DFT results

CHNH2* → CNH2* + H* on the Si-terminated C54-TiSi2(111) surface; r2SCAN+rVV10//rev-vdW-DF2 (remark: not checked against measurements); surface reaction energy ΔE, each adsorbate in its own cell 0.37 eV
formation of Ni(CH2CHCH2)* and CH3CHCH2* from Ni(CH2CHCH2)2* and H* on Ni-terminated δ-Ni2Si(100), axes chosen so that b < a < c; r2SCAN+rVV10//rev-vdW-DF2 (remark: this method puts whole depositions too far uphill); surface reaction energy ΔE, each adsorbate in its own cell -0.76 eV
OH-terminated amorphous Al2O3 (7.2 OH nm⁻²), reaction [C5H7O2]* + Hf(NMe2)4 → NMe2* + [C5H7O2]Hf(NMe2)3* (Hf(NMe2)4 = tetrakis(dimethylamido)hafnium) at a full inhibitor layer of acetylacetone (enol) (bound by Hacac + OH* → C5H7O2* + H2O; 3.6 per nm²), less one molecule per cell,, 1.11 nm² cell; optB88-vdW//r2SCAN+rVV10 (remark: not checked against measurements; one patch of a glass that a learned potential made; the slab has a lower form); reaction energy from the separated reactants to the adsorbed products 0.06 eV
surface reaction CCHCHCHC_ads → CCHCHCC_ads + H_ads on single-crystal Mo(110); RPBE//rev-vdW-DF2 (remark: not checked against measurements); surface reaction energy ΔE, each adsorbate in its own cell -0.30 eV
splitting of chemisorbed SiBr2I into adsorbed SiBrI and a bromine adatom on Si-terminated MoSi2(112) with the tetragonal structure; r2SCAN+rVV10//rev-vdW-DF2 (remark: not checked against measurements); surface reaction energy ΔE, each adsorbate in its own cell -0.49 eV
elementary step CH2C(CH)CH* → CH2CCH* + CH* on the Ru/Si-terminated (110) surface of RuSi in the CsCl structure type; r2SCAN+rVV10//rev-vdW-DF2 (remark: not checked against measurements); surface reaction energy ΔE, each adsorbate in its own cell 0.33 eV
reaction Rh(C2H4)2(acac)* → Rh(CH3C(O)CHC(CH2)O)(C2H4)2* + H* on Rh(211), acac: acetylacetonate; optB88-vdW//rev-vdW-DF2 (remark: this method puts whole depositions too far uphill); surface reaction energy ΔE, each adsorbate in its own cell -1.19 eV
reaction of adsorbed NiCl with adsorbed H to give adsorbed Ni and adsorbed HCl on Al/Ni-terminated NiAl(110); optB88-vdW//rev-vdW-DF2 (remark: this method puts whole depositions too far uphill); surface reaction energy ΔE, each adsorbate in its own cell 1.49 eV